We ran r²SCAN on Al₂MgSiP₄ in Pmn2₁ and found that its net magnetic moment μ is 0.0 Bohr magnetons per atom.